We ran HSE06 ΔSCF on r2SCAN+rVV10 geometries on a surface N atom (bonded to 2 H and Si, and to Si of the adsorbate; 0.9 Å below the adsorbate-free surface's top heavy atom) beside intact adsorbed SiH2Cl2 on amorphous Si3N4 with 4.3 NH2 and 4.3 NH per nm² (coverage 0.86 per nm²) (remark: its lab check passed, but had no case like this; one small patch, and a learned potential made the glass; the surface is metastable, as it has a lower form) and found that its core-level N 1s binding energy (from the vacuum level of the adsorbate-free surface, calibrated to one measured line) is 403.34 eV and its core-level N 1s binding-energy shift (relative to the substrate's own line) is 2.26 eV.